r²SCAN run on amorphous ternary oxide containing gallium and zinc in a mole ratio of 1 to 5, Zn atom (with a share of the trapped electrons; neighbours O at 1.99, 2.00 and 2.19 Å; nearest metal Ga at 2.44 Å; 1.75 Å from the defect) at an O vacancy (charge 0; the missing O was bonded to 1 Ga and 3 Zn; nearest metals Ga at 1.6 Å, Zn at 1.7 Å, Zn at 2.6 Å, Zn at 2.8 Å and Ga at 3.2 Å) (remark: not checked against measurements; a learned potential made the glass; with the core hole its sign may differ) finished: initial-state Zn 1s binding-energy shift (relative to its element's mean in the defect-free film) = 0.62 eV, initial-state Zn 1s binding-energy shift (relative to the same atom without the defect) = 0.79 eV
r²SCAN run on amorphous Ga-Zn oxide (Ga:Zn = 1:2), Zn atom (bonded to 4 O; 3.85 Å from the defect) at an O vacancy (charge +2; the missing O was bonded to 2 Ga and 2 Zn; nearest metals Zn at 2.1 Å, Ga at 2.2 Å, Ga at 2.5 Å, Zn at 2.6 Å and Zn at 3.1 Å) (remark: not checked against measurements; a learned potential made the glass; includes a lasting rearrangement of the glass; without the cell's charged background, about 0.2 eV higher per unit of positive charge; with the core hole its sign may differ) finished: initial-state Zn 1s binding-energy shift (relative to its element's mean in the defect-free film) = -0.07 eV, initial-state Zn 1s binding-energy shift (relative to the same atom without the defect) = -0.25 eV
r²SCAN run on amorphous ternary oxide containing indium and zinc in a mole ratio of 1 to 1, Zn atom (bonded to 4 O; 2.74 Å from the defect) at interstitial H (charge -1; as a hydroxyl; nearest metals Zn at 2.3 Å, In at 2.5 Å, Zn at 2.5 Å, Zn at 2.7 Å and In at 3.0 Å) (remark: not checked against measurements; a learned potential made the glass; it may ionize in a larger cell; metals trap two of the electrons, and in HSE06 such forms are almost never as stable as charge +1; includes a lasting rearrangement of the glass; without the cell's charged background, about 0.2 eV higher per unit of positive charge; with the core hole its sign may differ) finished: initial-state Zn 1s binding-energy shift (relative to its element's mean in the defect-free film) = 0.18 eV, initial-state Zn 1s binding-energy shift (relative to the same atom without the defect) = 0.03 eV